Computed values

- monoclinic Zr₂N₂O (space group C2/m): vdW-DF-cx (remark: doubtful: it includes the strain energy of another functional's geometry) formation energy -2.2 eV per atom
- hexagonal Ti₃Ir₂NiZn₃ (space group P6̄2m): MACE-MPA-0 (machine-learned potential) volume per atom 15 Å^3/atom